Computed values

[LAK on r2SCAN geometries] 4H-SiC (space group P6₃mc) in which Mn replaces 6.25% of the Si atoms (3.0×10²¹ cm⁻³), neutral dopant in a periodic supercell, quasi-cubic site with 4 C neighbors, undoped r2SCAN lattice parameters, 3m site symmetry, without SOC (remark: not checked against measurements; another form is close in energy, and other methods may prefer it): average position of the lowest minority-spin Mn d state in the conduction band above E_VBM = 3.36 eV, lowest minority-spin conduction-band Mn d level, bottom relative to E_VBM = 2.79 eV, maximum energy of the lowest minority-spin Mn d-like conduction-band resonance above E_VBM = 3.88 eV, filling fraction of the lowest-lying minority-spin Mn d state in the conduction band = 0.0 %, share on Mn of the lowest minority-spin Mn d level in the conduction band = 78 %